Q: What does HSE06 on r2SCAN geometries give for a Ga atom (bonded to 4 O; 2.96 Å from the defect) at interstitial H (charge -1; as H on metal; nearest metals Zn at 1.6 Å, In at 1.9 Å, Zn at 2.6 Å, Ga at 3.0 Å and In at 3.3 Å) in glassy InGaZnO₄ (remark: such values missed their lab check; a learned potential made the glass; usually not the lowest form at this charge)?
A: The C_Q(⁷¹Ga) is 16.1 MHz.